CaZnW₂O₈ [I4̄] was studied in DFT-PBEsol, where its mean electron mass equals 0.90 electron masses.
Within rVV10, CrSeI [P2₁/m] (remark: doubtful) is found to have a mean electron mass of 0.51 electron masses.
Within DFT-r2SCAN, a two-dimensional structure of LuScS₂Br₂ [Pmm2] (1 layer) is found to have a mean electron mass of 0.98 electron masses.
BaBi₂B₂O₇ [R32] was studied in DFT-PBEsol, where its mean electron mass equals 0.58 electron masses.
Within r²SCAN+D4, Rb2CaZn2S4 [C2/m] is found to have a mean electron mass of 0.30 electron masses.
Within DFT-PBEsol, CsRb₂CdF₅ [Immm] is found to have a mean electron mass of 0.49 electron masses.
ScSe₂ [P1̄] was studied in HISS+SOC, where its mean electron mass equals 0.48 electron masses.
Within rev-vdW-DF2, a two-dimensional structure of Sn₄Ge₄Se₅Te₃ [Pm] (2 layers) (remark: doubtful: the cells may differ in a second way, such as a distortion that only some of them made, so their differences needn't come from the stated change) is found to have a mean electron mass of 0.21 electron masses.
BeZnS₂ [Pmc2₁] was studied in mTASK, where its mean electron mass equals 0.38 electron masses.
CrCl₂I [Cmcm] was studied in DFT-HSE06 (remark: not the ground state), where its mean electron mass equals 0.44 electron masses.
Within DFT (LDA), Na₂Li₂MgZnTe₄ [Cm] is found to have a mean electron mass of 0.15 electron masses.
Cs4Ca2Cl4I3Br [Amm2] was studied in DFT-r2SCAN, where its mean electron mass equals 0.50 electron masses.